{"compound": "CsK3Tl2Cl6", "space_group": "C2/m", "method": "r²SCAN+rVV10", "electron DOS mass m_de [m₀]": 1.5, "effective density of states at the conduction band edge at room temperature [cm^-3]": 4.5e+19, "energy offset of the second conduction band from the first [eV]": 0.06, "hole mass [m₀]": 3.5, "density of states effective mass of holes [m₀]": 3.4, "N_V (300 K) [cm^-3]": 1.6e+20}
{"compound": "Rb₂(OH)I", "space_group": "P2₁/m, No. 11", "method": "r²SCAN+rVV10", "electron DOS mass m_de [m₀]": 0.37, "effective density of states at the conduction band edge at room temperature [cm^-3]": 5.7e+18, "energy offset of the second conduction band from the first [eV]": 1.32, "hole mass [m₀]": 1.6, "density of states effective mass of holes [m₀]": 3.7, "N_V (300 K) [cm^-3]": 1.8e+20}
{"compound": "Cr₂TiO₈", "space_group": "C2/c, No. 15", "method": "r²SCAN+rVV10", "electron DOS mass m_de [m₀]": 8.3, "effective density of states at the conduction band edge at room temperature [cm^-3]": 6e+20, "energy offset of the second conduction band from the first [eV]": 0.10, "hole mass [m₀]": 14, "density of states effective mass of holes [m₀]": 22, "N_V (300 K) [cm^-3]": 2.7e+21}
{"compound": "RbK₂LuV₂O₈", "space_group": "P3̄m1, No. 164", "method": "r²SCAN", "electron DOS mass m_de [m₀]": 2.8, "effective density of states at the conduction band edge at room temperature [cm^-3]": 1.2e+20, "energy offset of the second conduction band from the first [eV]": 0.00, "hole mass [m₀]": 5.3, "density of states effective mass of holes [m₀]": 12, "N_V (300 K) [cm^-3]": 1.1e+21}